DFT results

We ran r2SCAN meta-GGA on Ag2AuBi [P4/mmm] and found that its plasma frequency is 7.46 eV, its rms Fermi velocity is 12.1 ×10⁵ m/s, its resistivity times mean free path is 11.0 ×10⁻¹⁶ Ω m², its lowest plasma frequency is 6.95 eV, its highest plasma frequency is 7.71 eV and its resistivity times mean free path along best axis is 10.5 ×10⁻¹⁶ Ω m².
We ran r²SCAN+rVV10 on C₂₂H₃₂N₈O₁₀PtS₄ [P1̄] and found that its electrons per atom (filled shells, N 2p) is 3.3, its band centre from the valence band top (filled shells, N 2p) is -7.06 eV, its electrons per atom (filled shells, H 1s) is 0.6, its band centre from the valence band top (filled shells, H 1s) is -7.24 eV, its electrons per atom (filled shells, Pt 5d) is 8.8 and its band centre from the valence band top (filled shells, Pt 5d) is -2.29 eV.
When GaY₈Te₄S₃ [R3̄m] is calculated with r²SCAN+rVV10, the field gradient Vzz (Ga) is -0.12 ×10²¹ V/m², the field gradient's asymmetry (Ga) is 0.00, the quadrupole coupling size (Ga) is 0.479 MHz, the highest NQR line (Ga) is 0.239 MHz, the field gradient Vzz (S) is 0.92 ×10²¹ V/m² and the field gradient's asymmetry (S) is 0.67.
We ran r²SCAN+U on V₄FeNiO₁₂ [C2] and found that its shear modulus is 29.5 GPa, its Young's modulus is 77.2 GPa, its Poisson ratio is 0.31, its density is 3.52 g/cm³, its hydrostatic bulk modulus is 66.0 GPa and its universal anisotropy index is 0.24.
We ran HSE06 hybrid DFT on Li4FeH6 [R-3c] and found that its calculated least direct gap is 3.87 eV and its calculated band gap with spin-orbit coupling is 3.84 eV.
When MgCr₃S₃O₂₄Se₃ [P1] is calculated with HSE06 hybrid DFT, the sizes of the largest moments within atomic spheres (Cr) is 2.46 μB.
We ran HSE06 hybrid DFT on CuRb₂Cl₃F [Amm2] and found that its calculated least direct gap is 3.36 eV.
When Ag3Ga8 [Pm-3m] is calculated with r2SCAN meta-GGA, the field gradient Vzz (Ag) is 4.21 ×10²¹ V/m², the field gradient's asymmetry (Ag) is 0.00, the field gradient Vzz (Ga) is 2.67 ×10²¹ V/m², the field gradient's asymmetry (Ga) is 0.00, the quadrupole coupling size (Ga) is 11.0 MHz and the highest NQR line (Ga) is 5.51 MHz.
We ran r²SCAN+rVV10 on Ti₂Se₉ [P1̄] and found that its elastic constant (C44) is 14.1 GPa, its elastic constant (C55) is 11.0 GPa, its elastic constant (C66) is 11.9 GPa, its elastic constant (C14) is 4.1 GPa, its elastic constant (C15) is 7.6 GPa and its elastic constant (C16) is 5.9 GPa.
We ran r²SCAN+rVV10 on Bi₂Sn₃ [Immm] and found that its absorption of a small sphere in water (400 to 700 nm) is 6.2 μm²/μm³ and its absorption of a small sphere in water (700 to 1350 nm) is 1.9 μm²/μm³.
When V₂NbB₆ [P6/mmm] is calculated with r2SCAN meta-GGA, the nearest neighbours (B–B) is 1.70 Å, the nearest neighbours (V–B) is 2.34 Å and the nearest neighbours (Nb–B) is 2.37 Å.
We ran r²SCAN+rVV10 shifted to the HSE06 gap on Au₄BrCl₃ [Cmm2] and found that its onset of direct absorption at 1 per μm is 3.17 eV, its calculated onset above band gap is 0.40 eV, its onset of direct absorption at 10 per μm is 3.77 eV, its direct absorption at 589 nm is 0.00 per μm and its efficiency of an ideal solar cell 0.5 μm thick by direct absorption is 3.9 %.